Within r2SCAN, from the optical spectrum, Ti2VAu in P42/mmc (wavelength: 633, thickness: 10) is found to have a Drude plasma frequency of 3.06 eV.
Within r2SCAN, CsSnI3 in Pmmm is found to have a heat of formation of -1.01 eV/atom.
Tm2O2S in P-3m1 was studied in r2SCAN's bands with HSE06's correction to the gap (with spin-orbit coupling) (remark: 4f levels left out), where its computed energy gap including spin-orbit interaction equals 4.08 eV.
BaSiN2 in C2/c was studied in r2SCAN, where its static dielectric constant κ equals 29.2.
La(CN2)F in P63/mmc was studied in r2SCAN, where its maximum zone-center phonon frequency without the nonanalytic correction equals 2182 1/cm, its frequency of the most intense Raman mode in the 120–400 cm⁻¹ range equals 190 1/cm, its Raman efficiency of the most intense line between 120 and 400 cm⁻¹ equals 1053.3 10⁻⁹ per cm and steradian, its total Raman dS/dΩ (non-LO modes, 120–400 cm⁻¹) equals 1095.4 10⁻⁹ per cm and steradian and its integrated intensity of the strongest Raman peak between 120 and 400 cm⁻¹ relative to the whole spectrum equals 88 %.
Cu3InCl6 in P31m was studied in rev-vdW-DF2, where its V/N equals 23.5 Å³/atom.
Within r2SCAN, Ga3Si5P2 in R-3m is found to have a computed energy gap of 0.00 eV.
SeO2 in P21 was studied in r2SCAN+rVV10, where its net magnetization equals 0.00 Bohr magnetons per atom.
Within optB86b-vdW, In2IBr in Pmma is found to have a heat of formation of -0.58 eV/atom.
Na3AsS4 in Pmn21 was studied in r2SCAN, where its V/N equals 27.0 Å³/atom.
ScTaO4 in I-4m2 (temperature: 300) was studied in Boltzmann equation in PET-OMAD, on a structure that the potential relaxed and DFT didn't, where its κ_C/(κ_P + κ_C) at 300 K (phonon BTE, ML potential) equals 4 %, its four-phonon scattering fraction for heat-carrying phonons at 300 K (BTE, MLIP) equals 8 % and its mean free path above which phonons carry half of the heat at 300 K (Boltzmann transport, machine-learned potential) equals 30.1 nm.
Within HSE06, CsIBr2 in R-3m is found to have a computed min. direct gap of 3.12 eV.
RbLiCl2 in P4/nmm was studied in r2SCAN+rVV10 (remark: without LO-TO splitting), where its top zone-centre optical mode equals 408 1/cm.
Within a fit to the RPA's screening (on r2SCAN's bands), NaAsSeS in Cc is found to have a screening parameter μ of 1.15 Å⁻¹.
Within r2SCAN, YFeIr in Imma is found to have a largest atomic magnetic moment of 2.91 μ_B, a magnetization of 0.60 T and an unsigned degree of spin polarisation at E_F of 30 %.
Within PBEsol, La5YF18 in C2 is found to have a theoretical density of 5.96 g/cm3.